First-principles data

tetragonal P₄N₄Br₈ (I4̄) by r2SCAN+rVV10 -> min. optical phonon freq. (Γ point) 29 cm⁻¹, highest optical phonon frequency for q → 0 including the nonanalytic term 1274 cm⁻¹
SrTiN2 (P4/nmm) by r²SCAN -> min. optical phonon freq. (Γ point) 112 cm⁻¹, highest Γ-point phonon frequency without LO–TO splitting 816 cm⁻¹
triclinic PbNb(BF₄)F₆ (P1) by r2SCAN+rVV10 -> min. optical phonon freq. (Γ point) 60 cm⁻¹, highest optical phonon frequency for q → 0 including the nonanalytic term 1187 cm⁻¹
triclinic Si₃H₃OBr₇·H₂O (P1) by r2SCAN+D4 -> min. optical phonon freq. (Γ point) 18 cm⁻¹, highest optical phonon frequency for q → 0 including the nonanalytic term 3788 cm⁻¹